Formula; Symmetry; System; Method; Remark; Energy of formation [eV per atom]; expt.
LiZn2GaO4; I-42m; -; MACE-MPA-0 (machine-learned potential); -; -1.86; -
Pd2CoSn4; C2/m; -; MACE-MPA-0 (machine-learned potential); -; -0.29; -
tetragonal Pd5Ag2Bi; No. 139; -; r2SCAN; -; -0.16; -
hexagonal Ba3Mg3In2Ga; No. 189; -; AM05; -; -0.25; -
tetragonal USb2; No. 129; -; AM05; doubtful: it includes the strain energy of another functional's geometry; -0.18; formation enthalpy -173.6 kJ/mol, or -0.5997 eV/atom (298.15 K, direct reaction calorimetry)
Rh4Zn3As; I4/mmm; -; HSE06; doubtful: it includes the strain energy of another functional's geometry; -0.64; -
hexagonal Nb3Hf3GeSi2; No. 189; -; PET-OMat-S (machine-learned potential); -; -0.51; -
tetragonal La2CrIr3P4; No. 115; -; PBEsol; -; -1.04; -
TiMo4Ge3; I4/mmm; -; BEEF-vdW; -; 0.01; -
trigonal NaHg2LaP2; No. 164; -; r2SCAN; -; -0.47; -
orthorhombic In2BPAs2; No. 44; -; revTPSS; doubtful: it includes the strain energy of another functional's geometry; 0.16; -
Ti3GaC2 MAX phase; -; -; r2SCAN-L; doubtful: it includes the strain energy of another functional's geometry; -0.92; -
Sn4WSe10; R3m; -; r2SCAN+rVV10; -; -0.19; -
cubic Fe3Ni; No. 223; -; TM; doubtful: it includes the strain energy of another functional's geometry; 0.05; -
BaNiO3; Pm-3m; -; HSE06; doubtful; -1.43; -
Ti3S3Se2Te; P3m1; -; MS1; doubtful: it includes the strain energy of another functional's geometry; -1.21; -
orthorhombic CaMn2C2; No. 70; spin-polarized, FM; optB88-vdW; doubtful: it includes the strain energy of another functional's geometry; -0.28; -
orthorhombic V6MoMn; No. 65; -; PET-OMat-S (machine-learned potential); -; -0.10; -
monoclinic La4SnAsTe2; No. 10; -; r2SCAN; -; -1.67; -
rhombohedral Mo3Ru2; No. 166; -; MACE-MPA-0 (machine-learned potential); -; 0.23; -
Ca2AgPt3; R-3m; -; LDA; -; -0.79; -
MgGe3S2Se2; R-3m; -; SevenNet-l3i5 (machine-learned potential); -; -0.47; -
Sr2VO3; C2/m; -; rMS-RPBEl; doubtful: it includes the strain energy of another functional's geometry; -2.19; -
tetragonal Lu2FeO4; No. 139; -; PBEsol; -; -2.56; -